Fe2Co2Al7 [C2/m, No. 12] / r2SCAN / elastic tensor component C46: 12.9 GPa
CsTaCl6 [C2/c, No. 15] / r2SCAN+rVV10 shifted to the HSE06 gap / optical absorption edge at 1 μm⁻¹ (direct transitions only): 4.13 eV / calculated excess of the optical onset over the energy gap: 0.10 eV / optical absorption edge at 10 μm⁻¹ (direct transitions only): 4.22 eV / direct contribution to the absorption coefficient at 589 nm: 0.00 per μm / limiting efficiency of a 0.5-micrometre-thick solar cell based on the direct absorption spectrum: 0.0 %
Ga4Sn [I4/mmm, No. 139] / r2SCAN / Bader partial charge averaged over Ga sites: -0.08 e / Bader partial charge averaged over Sn sites: 0.32 e
La3RhPt [P21/m] / r2SCAN (remark: metallic, and in good metals electrons carry most of the heat) / bulk-to-shear modulus ratio: 3.25 / compressional wave velocity: 3.17 km/s / transverse acoustic velocity: 1.48 km/s / average sound velocity: 1.67 km/s / θ_Debye: 161 K / lower limit of lattice thermal conductivity: 0.36 W/mK